Simulation summary

We ran HSE06 on r2SCAN geometries on an O atom (bonded to 1 In and 2 Ga; 2.55 Å from the defect) at an O vacancy holding one H (charge -1; as H on metal; the missing O was bonded to 1 In, 1 Ga and 2 Zn; nearest metals Ga at 1.9 Å, Zn at 2.1 Å, In at 2.3 Å, Ga at 2.4 Å and Zn at 2.5 Å) in amorphous InGaZnO₄ cooled from the melt at 270 K/ps (remark: such values missed their lab check; a learned potential made the glass; metals trap two of the electrons, and in HSE06 such forms are almost never as stable as charge +1) and found that its quadrupole coupling C_Q of ¹⁷O is -5.38 MHz.